Calculated properties

| compound | space group | system | measured | method | result |
|---|---|---|---|---|---|
| wurtzite magnesium telluride | P63mc, hexagonal | (10-10) facet, film thickness 11.9 Å | bulk MgTe (β, wurtzite, P63mc): band gap 3.49 eV (direct) | HSE06@PBE | calculated band gap 3.24 eV |
| Ga3As2Sb | Imm2 | (100) surface, 4.1 Å film | - | PBEsol | electron affinity (EA) 3.82 eV |